At the harmonic transition-state theory on rev-vdW-DF2 level, F* + NH₃* → HF* + NH₂* on Si-terminated NbSi₂(10-12) (remark: this method missed its lab check on barriers) shows a log10 of the forward rate constant in s⁻¹ (200 °C, per site at unit coverages) of 0.7, a log10 of the forward rate constant in s⁻¹ (300 °C, per site at unit coverages) of 2.7, a log10 of the forward rate constant in s⁻¹ (400 °C, per site at unit coverages) of 4.2 and a log10 of the backward rate constant in s⁻¹ (300 °C, per site at unit coverages) of 6.9.
According to harmonic transition-state theory on RPBE//rev-vdW-DF2, SiF₃* dissociation into SiF₂* and F* on the Si-terminated C49-TiSi₂(021) surface (a < c < b) has a log10 of the forward rate constant in s⁻¹ (200 °C) of 4.1, a log10 of the forward rate constant in s⁻¹ (300 °C) of 5.6, a log10 of the forward rate constant in s⁻¹ (400 °C) of 6.6 and a log10 of the backward rate constant in s⁻¹ (300 °C, per site at unit coverages) of 7.5.
According to harmonic transition-state theory on r²SCAN+rVV10//rev-vdW-DF2, the elementary step Mo(CH₂CHCH₂)(CO)₂* + * → Mo(CO)₂* + CH₂CHCH₂* on Mo(110) (remark: the same calculation in rev-vdW-DF2 missed its lab check on barriers; the barrier may be too low, as DFT didn't follow the whole path) has a log10 of the forward rate constant in s⁻¹ (200 °C) of 5.8, a log10 of the forward rate constant in s⁻¹ (300 °C) of 7.0, a log10 of the forward rate constant in s⁻¹ (400 °C) of 7.9 and a log10 of the backward rate constant in s⁻¹ (300 °C, per site at unit coverages) of 5.3.
At the harmonic transition-state theory on optB88-vdW//rev-vdW-DF2 level, the conversion of cyclo[CH(SiH₃)CHCHCHCH]* to cyclo[CH(SiH₂)CHCHCHCH]* + H* over RhSi(011) (MnP prototype, Si-terminated, axes b < a < c) (remark: the same calculation in rev-vdW-DF2 missed its lab check on barriers; a pose with a barely broken bond is lower; the barrier may be too low, as DFT didn't follow the whole path; it probably has a faster way to split) shows a log10 of the forward rate constant in s⁻¹ (200 °C) of 12.0, a log10 of the forward rate constant in s⁻¹ (300 °C) of 12.2 and a log10 of the forward rate constant in s⁻¹ (400 °C) of 12.4.